At the HSE06 on r2SCAN geometries level, a Ga atom (bonded to 5 O; 3.76 Å from the defect) at interstitial H (charge -1; as H on metal; nearest metals Ga at 1.6 Å, Ga at 2.6 Å, Ga at 3.1 Å, Ga at 3.2 Å and Ga at 3.3 Å) in non-crystalline In-Ga oxide of metal composition In:Ga = 1:5 (remark: such values missed their lab check; a learned potential made the glass; usually not the lowest form at this charge) shows a nuclear quadrupole coupling constant C_Q of ⁷¹Ga of 18.8 MHz.
According to LAK on r2SCAN geometries, an O atom (bonded to 1 In and 3 Zn; 3.44 Å from the defect) at an O vacancy (charge +2; the missing O was bonded to 3 In and 1 Zn; nearest metals In at 2.0 Å, In at 2.2 Å, In at 2.6 Å, Zn at 2.8 Å and Zn at 2.9 Å) in amorphous In-Zn oxide (In:Zn = 1:3) (remark: such values missed their lab check; a learned potential made the glass; includes a lasting rearrangement of the glass) has a C_Q(¹⁷O) of 3.41 MHz.
According to r2SCAN on HSE06 geometries, a missing gallium atom (VGa) in zinc-blende AsGa (space group F-43m) (charge 0, spin 3/2, about C3v symmetry, nucleus: As with 4 Ga at 2.45 to 2.47 Å, 4.02 Å from the atom with the most spin, mean of 3 alike) (remark: rough, as it's sensitive to the k-mesh) has a ⁷⁵As NQCC of 17.2 MHz.
At the r2SCAN+rVV10 level, O-deficient orthorhombic Pca2_1 ZrO2 with uncompensated vacancies on 1.56% of the O sites ((001) thin film biaxially strained by -2%, Zr32O63 simulation cell) shows a volumetric mass density of 6.185 g/cm^3 and an effective frequency of the polar lattice vibrations of 327 cm^-1.
At the r2SCAN on HSE06 geometries level, a vacancy of N next to interstitial H in Si2N2O (space group Cmc21) (charge -1, spin 1/2, about C1 symmetry, nucleus: Si with 1 O at 1.63 Å and 3 N at 1.72 to 1.73 Å, 3.13 Å from the atom with the most spin) (remark: this charge is never the stable one) shows a spin density integrated over the atom's Voronoi cell of 0.016 electrons.
According to CCSD(T)//ωB97X-D3(BJ), the gas-phase dissociative ionization e⁻ + GaCl(NMe3) → GaCl + NMe3⁺ + 2 e⁻ (remark: not checked against measurements) has a 0 K thermochemical limit for the reaction of 8.42 eV.
At the ωB97X-D3(BJ) level, gaseous CuCp(PF3)⁻ (doublet, anion of: (cyclopentadienyl)(trifluorophosphine)copper) shows a min. Cu-C distance (centre to ligand) of 2.286 Å, a largest Cu–C separation between centre and ligand of 2.306 Å, a distance between the copper and phosphorus atoms of 2.191 Å and an angle at Cu between the Cp ring center and P of 180 degrees.
According to PBEsol, Ru at the Σ13 (510)[001] symmetric tilt grain boundary in bcc Mo (one solute atom per 0.76 nm²) (remark: only its sign in r2SCAN was checked against measurements) has a Rice-Wang change in work of separation per solute atom, solute left in its as-cleaved position (negative if embrittling) of -0.21 eV.
At the HSE06 on r2SCAN geometries level, a Zn atom (bonded to 4 O at 1.91 to 2.02 Å) (the lower in coupling of 2 such) in amorphous In-Zn oxide (In:Zn = 1:2) (defect-free, quenched sample 1) (remark: such values missed their lab check; a learned potential made the glass; the sign means little, as η is near 1) shows a ⁶⁷Zn quadrupolar coupling constant C_Q of -17.7 MHz.
At the r2SCAN+rVV10 level, the removal of one surface atom as CF4(g) on OH-terminated 4H-SiC(0001) (one OH per surface Si) with 12.2 OH/nm² replaced by F (simulation cell with a 0.98 nm² cross-section parallel to the surface) (remark: not checked against measurements; a rebuilt layer, which a real surface needn't reach; an upper bound; on the hexagonally stacked one of this polytype's two terraces; the starting surface has a lower form) shows a lowest removal energy found among the sites, with any ligands supplied by the surface of 15.30 eV.
At the r2SCAN+rVV10 level, single W atom on freestanding 1H-WSe2 monolayer with two adjacent Se vacancies in the top Se layer (remark: this method missed its lab check) shows an E_bind at the most favourable binding site, free-atom reference, positive when bound of 5.68 eV, an E_TS (through-sheet penetration, free atom = 0) of -3.99 eV, a most favorable site energy measured from bulk tungsten of 2.68 eV, an energy relative to bulk W at the transition state for passing through of 4.37 eV, a relative energy of the deepest site (zero: adatom on pristine sheet) of -4.50 eV and an energy change from an adatom on the pristine sheet to the transition state for crossing the sheet of -2.81 eV.
According to r2SCAN + defect scattering theory, Al vacancy in Al3Lu (space group Pm-3m) (remark: not checked against measurements) has a residual resistivity increase per at.% of defects, dilute limit of 11.1 μΩ cm per at.%.
According to RPBE//r2SCAN+rVV10, the ligand transfer F* + Zn(C2H5)2 → C2H5* + ZnF(C2H5), which hands C2H5 to a top Ga atom (originally bonded to 3 F and 2 O) on (010) surface of fluorinated β-Ga2O3, 11.6 F atoms/nm² (simulation cell with a 1.37 nm² cross-section parallel to the surface) (remark: not checked against measurements; the product has a lower form; the surface is metastable, as it has a lower form) has a reaction energy at infinite separation of both reactants and products of 0.38 eV and a product desorption energy of 0.65 eV.
According to rev-vdW-DF2, H adatom on the Rh(111) surface with an initial I areal density of 3.0 nm⁻² (1.01 nm² of surface per periodic cell) has a total net Bader charge summed over the adsorbate atoms of -0.17 e, a ΔΦ (after minus before adsorption) of 0.01 eV and a highest harmonic vibrational frequency of the adsorbate of 1102 cm^-1.
At the PBE0-D3(BJ) level, gaseous TiI4 shows an electric dipole moment of 0.00 D, an ε_HOMO of -7.77 eV, a calculated HOMO/LUMO gap, ΔE(H-L) of 4.16 eV, an E_ZPE of 8.7 kJ/mol and a S_m° (T = 298 K) of 411 J/(mol K).
At the r2SCAN+rVV10 level, Ge(111), with one H on each top Ge atom, after replacing 0.8 H per nm² by I (1.25 nm² cell) (remark: from a provisional projection) shows an average I–Ge ICOHP of added I bonded to 1 Ge of -4.68 eV and a mean ICOBI per I–Ge bond, added I with 1 Ge neighbors of 0.89.
At the PBEsol level, GeLuNi (space group Pnma) (relaxed using the r2SCAN functional, b the shortest axis and c the longest) shows a Sharvin conductance per unit area through the (001) plane of 0.357 ×10¹⁵ S/m², a Sharvin conductance per unit area through the (100) plane of 0.435 ×10¹⁵ S/m², a Sharvin conductance per unit area through the (010) plane of 0.606 ×10¹⁵ S/m², a Sharvin conductance per unit area through the (110) plane of 0.555 ×10¹⁵ S/m², a Sharvin conductance per unit area through the (101) plane of 0.405 ×10¹⁵ S/m² and a Sharvin conductance per unit area through the (011) plane of 0.560 ×10¹⁵ S/m².
At the rev-vdW-DF2 level, subsurface H_i beneath Ni/Si-terminated NiSi(010) (axes b < a < c, 1.7 H atoms/nm², most stable site up to 2.15 Å deep) shows a frozen-host frequency of the lowest-lying of the three vibrational modes of the hydrogen atom of 779 cm^-1, a middle of three vibrational eigenfrequencies with only the H atom free to move of 1170 cm^-1 and a highest of three vibrational eigenfrequencies with only the H atom free to move of 1488 cm^-1.
At the ωB97X-D3(BJ) level, gaseous GeMe2(CF3)⁺ (singlet, cation of: dimethyl(trifluoromethyl)germanium) shows a Ge partial atomic charge (Hirshfeld) of 0.72 e, a net Hirshfeld charge of each methyl (CH3) ligand of 0.14 e and a Hirshfeld charge on the CF₃ group of 0.01 e.
According to ωB97M-V/SMD//B3LYP-D4 with no outer waters, [Fe(NH3)(H2O)5]²⁺ dissolved in water (six-coordinate octahedral, quintet spin state) has a Fe–N(NH₃) WBI of 0.23 and a Wiberg index of the iron–water bond of 0.15.
At the r²SCAN level, an O atom (bonded to 3 In and 1 Ga; 2.92 Å from the defect) at an O vacancy (charge +2; the missing O was bonded to 2 In and 1 Ga; nearest metals In at 2.2 Å, Ga at 2.9 Å, Zn at 3.2 Å, In at 3.4 Å and Ga at 3.8 Å) in a-InGaZnO (In:Ga:Zn = 2:1:1) (remark: such values missed their lab check; a learned potential made the glass) shows a C_Q(¹⁷O) of -2.71 MHz and an asymmetry η_Q of the quadrupole coupling tensor of 0.63.
At the B3LYP-D4/C-PCM level, the third intermediate in the aqueous oxidation of the In-As bond of In(OH)2(H2O)-AsH2 (a cluster model of InAs) by H2O2 with H3O⁺ (3 further explicit waters, etchant at 1 mol/L, its parts already together, multistep oxidation; at this point: with the bond whole and a new group other than water on the metal after the oxidant has split) shows an In–As(leaving group) distance of 2.665 Å.
At the rev-vdW-DF2 level, the reaction Ta((CH3)3CN)(N(CH3)2)3(NH)* + H* → Ta((CH3)3CN)(N(CH3)2)2(NH)* + HN(CH3)2* on N-terminated ε-TaN(10-11) (remark: a much lower path may exist) shows a TS Ta···N distance (bond cleavage) of 2.65 Å, a length of the forming N-H bond in the transition state of 1.42 Å, a magnitude of the imaginary frequency at the transition state in the rigid-slab approximation of 1354 cm^-1, a net Bader charge of the adsorbate at the transition state of -0.70 e and a zero-point energy correction to the forward activation energy of -0.03 eV.
According to ωB97M-V//ωB97X-D3(BJ), the gas-phase dissociative ionization e⁻ + Ni(CO)2(CNMe) → Ni(CO)2⁺ + CNMe + 2 e⁻ (CNMe: methyl isocyanide) (remark: not checked against measurements; far from the other functionals; the double hybrid and the other functionals disagree) has a 0 K thermochemical limit for the reaction of 8.65 eV.
According to r2SCAN+rVV10, the reaction [C3H7O]* + HfCp(NMe2)3 → NMe2* + [C3H7O]Hf(C5H5)(NMe2)2 (HfCp(NMe2)3 = (cyclopentadienyl)tris(dimethylamido)hafnium) at a full inhibitor layer of isopropanol (bound by iPrOH → C3H7O* + ½ H2; 3.8 per nm²) on bare Ru(0001) (1.57 nm² cell) (remark: not checked against measurements; the separated products may be too high) has a reaction energy including product desorption, relative to the separated reactants of -0.10 eV.
At the PBE0-D3(BJ)//ωB97X-D3(BJ) level, the gas-phase dissociative ionization e⁻ + GeMe(NH2)3 → Ge(NH2)3⁺ + CH3 + 2 e⁻ (remark: not checked against measurements) shows a 0 K thermochemical limit for the reaction of 9.28 eV.
At the LAK level, a Ru vacancy in a stack of amorphous SiO2 between Ru(0001) electrodes with 1.1 more O per nm² (in the electrode's outer plane at interface 1, at a site bonded to 1 O + 9 Ru, 10.5×10¹³ per cm²) (remark: one site in one model; only its sign was checked against measurements) shows a shift in electron barrier height (positive if the EWF increases) of -0.05 eV.
According to r2SCAN on r2SCAN+rVV10 geometries, a slab model of the orthorhombic Pca21 ZrO2 (110) surface (free-standing, 8 cation layers) (clean slab with relaxed in-plane lattice vectors, areas from the initial (as-cut) cell, polar axis along [001]) (remark: not checked against measurements) has an E_surf (mean of both faces) of 1.63 J/m², an excess energy over the monoclinic bulk crystal (space group P21/c) of 523.7 meV per cation, a parent-crystal ΔE vs. bulk monoclinic (P21/c) of 50.0 meV per cation and a vacuum-level difference ΔE_vac between the two sides (absolute value) of 0.00 eV.
At the RPBE + defect scattering theory level, off-center substitutional C at the Ta site in Al3Ta (space group I4/mmm) (D0_22 structure) (remark: not checked against measurements; only the initial slope, as a whole at.% may add far less; a host atom left its site as it relaxed; spin-orbit coupling would change it; another form has nearly the same energy) shows a Tr(Δρ_0)/(3c) (c → 0) of 170 μΩ cm per at.%.
At the HSE06-D3(BJ)//r2SCAN+rVV10 level, the reaction N-H* + Hf(NEtMe)4 → N-Hf(NEtMe)3* + HNEtMe (Hf(NEtMe)4 = tetrakis(ethylmethylamido)hafnium) at a full inhibitor layer of butanal (bound by butanal → C4H8O*; 0.9 per nm²) on amorphous Si3N4 with 4.3 NH2 and 4.3 NH per nm² (1.16 nm² cell) (remark: not checked against measurements; its edge-sharing tetrahedra may be unusually reactive; one patch of a glass that a learned potential made; the slab has a lower form) shows a TS energy relative to separated reactants of -0.78 eV, an inhibitor-induced shift in transition-state energy (inhibited minus uninhibited surface, each at its best site) of 0.12 eV, a ΔE_rxn (separated reactants → adsorbed products) of -1.41 eV and a reaction energy including product desorption, relative to the separated reactants of -1.02 eV.
According to HSE06 on r2SCAN+rVV10 geometries, rutile TiO2 ((111) film, 50% of the mismatch with WO2 accommodated elastically, space group C2/c) (remark: not checked against measurements) has a calculated bandgap energy of 3.50 eV.
At the ωB97M-V//r2SCAN+rVV10 level, the reaction SiHCl(g) + H* → SiH2Cl* (insertion in a surface bond) at a surface Si atom on H-covered Si(001)-2×1 (cell cross-section 2.36 nm² parallel to the surface) (remark: not checked against measurements) shows a surface reaction barrier from the adsorbed reactant, E_act of 0.31 eV, a transition state energy with respect to the isolated reactants of -0.41 eV and a reverse barrier of 1.83 eV.